DFT results

LDA gives the (110) IrRhZnSi surface in F4̄3m (4.2 Å film) a computed band-gap energy of 0.00 eV.